With r2SCAN+rVV10, we obtain for NaBa4Sb3 [Pnma] a V/N of 40.1 Å³ per atom.
Calculations on the (210) surface of Ba4TiBi4 [P42/nmc] with r2SCAN+rVV10 yield a surface formation energy of 0.50 J m⁻².
Calculations on CdGeN2 [Pna21] with DFT (r2SCAN) yield an elastic shear modulus of 76 GPa and an elastic modulus of 196 GPa.
With hybrid DFT (HSE06), we obtain for Pr3SbSe3 [I4132] (remark: 4f levels left out) a calculated Eg (direct) of 0.80 eV and a calculated band gap in the presence of spin-orbit coupling of 0.62 eV.
With DFT (r2SCAN), we obtain for Cu3Ni4V2 [C2/m] (remark: the magnetic order is undecided) a net spin moment of 0.00 Bohr magnetons per atom.
With r2SCAN+rVV10, we obtain for the InTlS2-II(0001) surface [R-3m] (remark: may be polar) a surface formation energy of 0.76 J m⁻².
Calculations on TiMn2Co4Sb3 [P3m1] with DFT (r2SCAN) yield a bulk modulus B0 of 150 GPa.
With DFT (r2SCAN), we obtain for NbRbTeO6 [Ima2] an enthalpy of formation of -2.06 eV per atom.
Calculations on Ti17Hf5Sb2O48 [P1] with hybrid DFT (HSE06) yield a net spin moment of 0.00 Bohr magnetons per atom.
With DFT (r2SCAN), we obtain for CsPb26Se26F [Fm-3m] a bulk modulus B0 of 48 GPa.
With DFT (r2SCAN), we obtain for the Cu4Ni9V3(001) surface [P21/m] (spin-paired calculation) a surface formation energy of 1.61 J m⁻².
With DFT (r2SCAN), we obtain for the InSc2Cu3O6(21-30) surface [P63/mcm] a surface formation energy of 1.01 J m⁻².
With DFT (r2SCAN), we obtain for Mn5O8 [C2/m] a bulk modulus B0 of 161 GPa.
With HSEsol, we obtain for Ba4Ga2TiTeO12 [R-3m] a net spin moment of 0.00 Bohr magnetons per atom.
Calculations on CrAl2Se4 [C2/m] with r2SCAN+rVV10 yield a V/N of 23.4 Å³ per atom.
With DFT (r2SCAN), we obtain for In2Ti4N3 [P-3m1] an enthalpy of formation of -1.36 eV per atom.
With DFT (r2SCAN), we obtain for the SnAlGaCdAs4(102) surface [I-4] a surface formation energy of 0.66 J m⁻².
Calculations on AlLiS2 [P-4m2] with r2SCAN+rVV10 yield a bulk modulus B0 of 55 GPa.
With r2SCAN+rVV10, we obtain for the WSr6O6F6(3-1-21) surface [R-3] a surface formation energy of 0.70 J m⁻².
Calculations on HgBeGe2As4 [I-4] with hybrid DFT (HSE06) yield a calculated Eg (direct) of 0.89 eV.
With DFT (r2SCAN), we obtain for CaAgZnAs2 [P3m1] an enthalpy of formation of -0.57 eV per atom.
With r2SCAN+rVV10, we obtain for Ca5V3O13 [P1] an enthalpy of formation of -3.07 eV per atom.
With DFT (r2SCAN), we obtain for Ti3GeSi5 [C2] a V/N of 14.3 Å³ per atom.
With DFT (r2SCAN), we obtain for BiRh3Mg3 [R-3m] a net spin moment of 0.00 Bohr magnetons per atom.
With r2SCANh, we obtain for BiSn16Zn16As8P23 [P2] an enthalpy of formation of -0.26 eV per atom.
Calculations on NiMgO2 [P4/mmm] with hybrid DFT (HSE06) yield a calculated electronic band gap of 4.79 eV.
With DFT (r2SCAN), we obtain for Ag4Pt5B [P31m] a bulk modulus B0 of 180 GPa.
Calculations on Al2CaLi4 [I4/mmm] with DFT (r2SCAN) yield a V/N of 19.0 Å³ per atom.
Calculations on Rb2GdYO4 [P2/m] with r2SCAN+U ΔSCF, scaled to measurement yield an estimated position of the lowest-energy 4f–5d absorption of trivalent cerium of 2.27 eV.
With DFT (r2SCAN), we obtain for Ni9Al4Si12 [F-43m] an elastic shear modulus of 83 GPa and an elastic modulus of 214 GPa.
With r2SCAN+rVV10, we obtain for the VO2F·H2O(001) surface [P21] an ionization energy of 7.80 eV.
With r2SCAN+rVV10, we obtain for Au3TaTe4 [P-43m] a volumetric mass density of 8.88 g/cc, a formation energy ΔEcp relative to the most competing phases of 8 meV atom⁻¹ and a cohesive energy per atom of 3.92 eV per atom.